First-principles data

Within r2SCAN meta-GGA, diffusion of O along the fcc Rh Σ5 (310)[001] symmetric tilt GB (remark: this method missed its lab check) is found to have a segregation energy referenced to the solute's lowest-energy site in bulk Rh (negative values favor segregation) of -1.34 eV.
the elementary step CH2CC* + * → CHCC* + H* on Mo(321) was studied in rev-vdW-DF2 (remark: not checked against measurements), where its energy of reaction with all species adsorbed separately equals -0.56 eV.
thiophene adsorbed on amorphous Al2O3 with 7.2 OH per nm² (molecularly adsorbed at 0.90 per nm²) was studied in ωB97M-V//r2SCAN+rVV10 (remark: not checked against measurements; one small patch, and a learned potential made the glass; the surface is metastable, as it has a lower form; a bond of the surface opens), where its adsorption energy, negative when adsorption is favourable equals -0.77 eV.
A germanium substitutional on silicon in α-quartz O2Si (space group P3_221) (charge -1, spin 1/2, about C1 symmetry, nucleus: O with 1 Si at 1.59 Å and 1 Ge at 1.88 Å, 1.88 Å from the atom with the most spin, mean of 2 alike) was studied in r2SCAN on HSE06 geometries (remark: a lower, rearranged state exists), where its Voronoi spin population of the atom equals 0.194 electrons.
adsorbed MoOBr2 on β-phase Mo2N(001) with a mixed Mo–N termination was studied in detailed balance with unit sticking on RPBE//rev-vdW-DF2 (remark: the same calculation in rev-vdW-DF2 missed its lab check on binding energies; some starts fell apart, so it may be short-lived), where its log10(k_des/s⁻¹) at 200 °C equals -13.2, its log10(k_des/s⁻¹) at 300 °C equals -7.6 and its log10(k_des/s⁻¹) at 400 °C equals -3.7.
Within HSE06 hybrid DFT, an iodine substitutional on arsenic in zinc-blende AsGa (space group F-43m) is found to have an I–Ga nearest-neighbour bond length for charge +2 of 2.80 Å and an off-center displacement of I (charge state +2) of 0.04 Å.
Within ωB97M-V//ωB97X-D3(BJ), the gas-phase dissociation SnMe3(dmae)⁻ → SnMe2(dmae)⁻ (rearranged) + CH3 (dmae: 2-dimethylaminoethoxo) (remark: not checked against measurements; the ion is at best metastable; a dipole-bound anion wouldn't show in this basis) is found to have a D(0 K) of 0.61 eV.
a 2-atom Ni cluster on Ru(0001), with a full layer of H in fcc hollows (lowest-energy configuration found, surface reaction allowed) was studied in r2SCAN+rVV10 (remark: it reacts with the surface, and a lower structure may well be missing), where its minimum Ni–Ni distance within the cluster equals 2.38 Å, its shortest distance to a surface H atom equals 1.60 Å, its net atomic charge summed over the cluster, Bader method equals 0.63 e, its cluster net spin magnetic moment from Hirshfeld analysis equals 0.8 μB and its binding energy of the cluster to the surface, relative to the free cluster in the same frozen geometry (positive if bound) equals 5.97 eV.
Within r2SCAN ΔSCF on r2SCAN+rVV10 geometries, a C atom (bonded to 3 H and N; one of 2 alike) of gaseous (dimethylamino)trimethylsilane (SiMe3(NMe2)) (free molecule) is found to have a C 1s CEBE (vs. vacuum, calibrated to one measured line) of 291.16 eV, a C 1s BE shift from C with 4 bonded H neighbors in CH4 vapor of 0.32 eV, a C 1s initial-state shift vs. C bound to 4 H in CH4(g) of 1.00 eV and a final-state effect on the C 1s core-electron binding energy shift from C bonded to 4 H in gaseous CH4 of -0.68 eV.
Within r2SCAN+rVV10, Er-doped polar orthorhombic Hf0.5Zr0.5O2 (Pca2₁) with Er on 6.25% of cation sites and charge-compensating vacancies on 1.56% of O sites (zero stress, single Hf15Zr15Er2O63 SQS, single domain, axis 1 ∥ long axis, axis 3 ∥ P (fluorite reference)) (remark: not checked against measurements) is found to have a d33 of -2.4 pm/V, a d31 of -1.6 pm/V, a d32 of -2.7 pm/V, a d15 of -2.1 pm/V, a d24 of 7.5 pm/V and a d33,f piezo coefficient of a clamped thin film (c-axis direction) of -3.74 pm/V.
A Zn atom (bonded to 4 O; 3.36 Å from the defect) at an O vacancy holding two H (charge 0; as two H on metals; the missing O was bonded to 1 In, 1 Ga and 2 Zn; nearest metals Ga at 1.9 Å, Zn at 2.1 Å, Zn at 3.1 Å, In at 3.3 Å and In at 3.4 Å) in a-InGaZnO4 cooled at a rate of 270 × 10¹² K/s was studied in r2SCAN meta-GGA (remark: not checked against measurements; a learned potential made the glass; includes a lasting rearrangement of the glass; with the core hole its sign may differ), where its initial-state contribution to the Zn 1s binding energy shift from the average over Zn atoms in the defect-free film equals -0.09 eV and its initial-state ΔBE(Zn 1s) vs. the same atom without the defect equals 0.12 eV.
The reaction NH2* + aniline → NHPh* + NH3 (surface group's replacement) on dimerized silicon (100)-(2×1) whose dimers each carry one hydrogen atom and one NH2 group, the latter always on the same side of the row (cell area 1.18 nm²) was studied in r2SCAN+rVV10, where its TS bond length of the new H-N bond equals 1.23 Å, its TS bond length of the new Si-N bond equals 2.15 Å, its saddle-point distance R(N···H) of the bond broken in the reaction equals 1.35 Å, its saddle-point distance R(Si···N) of the bond broken in the reaction equals 1.91 Å and its lower bound on the imaginary frequency of the transition state equals 1247 cm-1.
Within LAK + Boltzmann transport with a constant mean free path, InRhY (space group P-62m) (r2SCAN-relaxed structure) (remark: the same calculation in r2SCAN missed its lab check; so anisotropic that a polycrystal's value can lie far from the mean) is found to have an apparent charge-carrier density from the modulus of the mean Hall constant at 295 K of 3.94 ×10²² cm⁻³ and a Hall mobility per nanometre of carrier mean free path (T = 295 K) of 0.839 cm²/(V s).
the gas-phase reaction TeCl(NHtBu) → TeCl + NHtBu was studied in a collision-limit estimate on ωB97M(2)//PBE0-D3(BJ) (remark: not checked against measurements; spin-orbit coupling is treated only roughly), where its log₁₀ of the upper-bound high-pressure-limit rate coefficient in s⁻¹ at 200 °C equals -6.8, its log₁₀ of the upper-bound high-pressure-limit rate coefficient in s⁻¹ at 300 °C equals -2.3 and its log₁₀ of the upper-bound high-pressure-limit rate coefficient in s⁻¹ at 400 °C equals 0.8.
Within r2SCAN meta-GGA, an O vacancy with added 2 F near the interface of amorphous SiO2 on amorphous InGaZnO4 (0.8 Å into the amorphous InGaZnO4 from interface 1) (remark: one site in one model; a lower structure may be missing; not checked against measurements) is found to have a total detachment energy of 2 F to free atoms, Fermi level at midgap of amorphous InGaZnO4 of 8.05 eV and an E_bind(2 F) referenced to free atoms, positive for binding, at EF = EC of a-InGaZnO4 of 9.56 eV.
Within RPBE//rev-vdW-DF2, the reaction Ir(acac)(CO)2* + O* → Ir(acac)(CO)* + CO2* on Ir(111) (acac: acetylacetonate) (remark: the saddle is only one stage's, and another may be higher; DFT didn't follow the whole path) is found to have an activation barrier with respect to the separately adsorbed reactants of 2.08 eV.
Within collision-limit rate theory on PW6B95-D3(BJ)//ωB97X-D3(BJ), the bimolecular gas-phase exchange CoCl2 + AlH3 → CoHCl + AlH2Cl (remark: not checked against measurements; no saddle was found, and the real rate may be far lower; the pair may be trapped as a complex) is found to have a log10 of an upper limit on the rate constant (cm³ molecule⁻¹ s⁻¹) at 100 °C in the high-pressure limit of -9.4, a log10 of an upper limit on the rate constant (cm³ molecule⁻¹ s⁻¹) at 200 °C in the high-pressure limit of -9.3, a log10 of an upper limit on the rate constant (cm³ molecule⁻¹ s⁻¹) at 300 °C in the high-pressure limit of -9.3 and a log10 of an upper limit on the rate constant (cm³ molecule⁻¹ s⁻¹) at 400 °C in the high-pressure limit of -9.2.
one Al atom on free-standing monolayer h-BN with a four-atom hole (one B and its three neighbours) was studied in r2SCAN+rVV10 (remark: not checked against measurements), where its through-sheet diffusion barrier from where the atom lands equals 1.60 eV.
Within LAK on r2SCAN geometries, a Zn atom (neighbours O at 1.87, 1.91 and 2.07 Å; nearest metal In at 2.93 Å; 2.19 Å from the defect) at an O vacancy (charge +1; the missing O was bonded to 2 In, 1 Ga and 1 Zn; nearest metals In at 2.1 Å, Zn at 2.2 Å, In at 2.4 Å, Ga at 3.0 Å and Zn at 3.1 Å) in In-Ga-Zn oxide (amorphous, 1:3:2 metal atomic ratio) (remark: not checked against measurements; a learned potential made the glass; the isotropic part lacks core polarization; this form is never the stable one in HSE06) is found to have a ⁶⁷Zn isotropic hyperfine parameter A_iso of 175 MHz, a smallest-magnitude principal value of the ⁶⁷Zn hyperfine tensor of 165 MHz, an intermediate-magnitude principal value of the ⁶⁷Zn hyperfine tensor of 168 MHz and a largest-magnitude principal value of the ⁶⁷Zn hyperfine tensor of 192 MHz.
Within ωB97M-V on a saddle from the learned potential OrbMol-v2, the gas-phase oxidative addition RhCl(PF3) + H2 → RhH2Cl(PF3) (remark: not checked against measurements; DFT didn't confirm this saddle) is found to have a saddle-point electronic energy relative to the reactant asymptote on the singlet PES (step 2 of 2) of -84.2 kJ mol⁻¹.
A Ga atom (with a share of the trapped electrons; neighbours O at 1.91, 1.98, 2.05 and 2.27 Å; nearest metal Ga at 2.56 Å; 1.57 Å from the defect) at an O vacancy (charge 0; the missing O was bonded to 2 Ga and 1 Zn; nearest metals Ga at 1.6 Å, Ga at 1.6 Å, Zn at 2.9 Å, Zn at 3.4 Å and Zn at 3.4 Å) in amorphous Ga-Zn oxide (Ga:Zn = 1:2) was studied in r2SCAN meta-GGA (remark: a learned potential made the glass; includes a lasting rearrangement of the glass), where its defect-induced increase in the s-electron population of the atom's sphere equals 0.07.
Within PBEsol on r2SCAN geometries, the intrinsic stacking fault on (111) in C (space group Fd-3m) is found to have a fault energy per unit area of 250 mJ/m².
Within transition-state theory on rev-vdW-DF2//r2SCAN+rVV10, the reaction C5H7O2* + H2O → Hacac + OH* at a full inhibitor layer of acetylacetone (enol) (bound by Hacac + OH* → C5H7O2* + H2O; 2.0 per nm²) on a-TiO2 with a surface OH coverage of 4.1 per nm² (supercell area 1.46 nm², p_gas = 10 Pa) (remark: r2SCAN+rVV10 missed its lab check on layers' densities and losses; one patch of a glass that a learned potential made) is found to have an Arrhenius activation energy Ea with the adsorbed state as initial state, T = 250 °C of 0.69 eV, a log10(k/s⁻¹) from the adsorbed state at 250 °C of 5.4, a log10 of the reverse rate constant in s⁻¹ at 250 °C of 11.8 and a base-10 logarithm of the reactive sticking coefficient, 250 °C of -5.1.
Within HSE06 hybrid DFT, Fe on B's site in zinc-blende BP (space group F-43m) (remark: unreliable, as a larger cell changes the relaxation energy greatly; this method missed its lab check on levels) is found to have a mean phonon energy of the q → q − 1 electron-capture transition with q = +1 of 47 meV.